First-principles data

DD-PBE0 on HSE06 geometries predicts that an Os-for-Hf substitution (OsHf) in monoclinic hafnia (charge -1, spin 1/2, about C1 symmetry, nucleus: Hf with 7 O at 2.03 to 2.26 Å, 3.33 Å from the atom with the most spin) (remark: hardly checked against measurements for such a metal; the isotropic part lacks core polarization) has a ¹⁷⁷Hf Fermi contact hyperfine interaction of 13.4 MHz and a ¹⁷⁷Hf anisotropic hyperfine parameter b (A∥ = a + 2b) of 0.58 MHz.
DD-PBE0 on HSE06 geometries predicts that Sr on Hf's site next to W on Hf's site in HfZrO4 (Pc) (polar orthorhombic phase, Hf and Zr in alternate (001) planes, charge -2, spin 1, about C1 symmetry, nucleus: Hf with 7 O at 2.04 to 2.24 Å, 3.47 Å from the atom with the most spin) (remark: hardly checked against measurements for such a metal; the isotropic part lacks core polarization) has a ¹⁷⁷Hf Fermi contact hyperfine interaction of 7.30 MHz and a ¹⁷⁷Hf anisotropic hyperfine parameter b (A∥ = a + 2b) of 0.31 MHz.